Computed values

* tetragonal Bi2ScO4Cl (space group P4/mmm, no. 123): r2SCAN mean Bader basin volume (Bi) 19.5 Å³, mean Bader basin volume (Sc) 8.7 Å³, mean Bader basin volume (O) 12.8 Å³, mean Bader basin volume (Cl) 27.4 Å³